Simulation summary

## La2InTe4 [I-42d]
r²SCAN+rVV10 results
net spin moment: 0.0 Bohr magnetons per atom

## Y2Pt3Zn [P63/mmc, no. 194]
r2SCAN results
volumetric mass density: 12.48 g/cc
energy relative to competing phases: 38 meV atom⁻¹
E_coh: 5.58 eV per atom
electronic DOS g(E_F): 0.47 per eV per atom